Crystal  Space group  Case  Functional  Remark  Energy of formation [eV]
Sc3SnCN  P-3m1, No. 164  neutral point defect Sc_Sn, 36-atom cell, from the pure elements  PET-MAD-S 1.6 (machine-learned potential)  -  1.32
Ge3As2P  C2/m, No. 12  neutral point defect V_Ge (next to 3 As and 1 Ge), 36-atom cell, from the pure elements  HSE06+D3(BJ)  doubtful: it includes the strain energy of another functional's geometry  3.41
LaIrCoSi2  I-4m2, No. 119  neutral point defect V_Si, 25-atom cell, from the pure elements  r2SCAN+rVV10  -  3.54
ScGa2AlN4  Cmmm, No. 65  neutral point defect V_Al, 32-atom cell, from the pure elements  DFT (PBEsol)  -  8.28
Sn3Si4Ge7  R3, No. 146  neutral point defect V_Ge (site 2 of 3), 28-atom cell, from the pure elements  BLYP  doubtful: a label or description may not fit the structure that was computed  2.46
MgRuCoGe  F-43m  neutral Mg vacancy, 32-atom cell, from the pure elements  r2SCAN+rVV10  -  1.74
Sc2RhIn8  P4/mmm, No. 123  neutral point defect In_i, 33-atom cell, from the pure elements  HSE06 hybrid DFT  doubtful: it includes the strain energy of another functional's geometry  2.34
SnPt2S2Se4  P3m1, No. 156  neutral point defect V_Se (site 4 of 4), 36-atom cell, from the pure elements  r2SCAN+D3(BJ)  -  2.11
Mg3RhPt2In3  P31m, No. 157  neutral point defect Pt_Rh, 54-atom cell, from the pure elements  SCAN+rVV10  doubtful: it includes the strain energy of another functional's geometry  -0.49
half-Heusler MgCuSb  F-43m, No. 216  neutral point defect V_Mg, 24-atom cell, from the pure elements  DFT (PBEsol)  -  1.03
AgCuIn4  Fmmm, No. 69  neutral point defect V_In (site 2 of 2), 24-atom cell, from the pure elements  AM05  doubtful: it includes the strain energy of another functional's geometry  1.08
In2GaP3  Pmn21  neutral O interstitial, 24-atom cell, from the pure elements  TM  doubtful: it includes the strain energy of another functional's geometry  -1.58
RuPtNi2Al4  P4mm, No. 99  neutral point defect V_Al (next to 6 Al, 4 Ni and 4 Pt), 32-atom cell, from the pure elements  r2SCAN meta-GGA  -  1.91
TaSn2S4Se2  P1, No. 1  neutral point defect V_Se (next to 1 Sn and 2 Ta), 36-atom cell, from the pure elements  DFT-LDA  doubtful: it includes the strain energy of another functional's geometry  1.51
Ba5Pd2Au  Fmmm, No. 69  neutral point defect V_Pd, 32-atom cell, from the pure elements  MACE-MPA-0 (machine-learned potential)  -  1.48
ZnCr2SnO6  R3  neutral Cr-on-Sn antisite, 40-atom cell, from the pure elements  HSE06 hybrid DFT  -  -0.63